Computed values

## 4H-silicon carbide, La_i migration, q = +3
r2SCAN results
migration energy in the (0 0 1) plane: 2.70 eV
upper-bound estimate of the three-dimensional migration energy barrier: 3.84 eV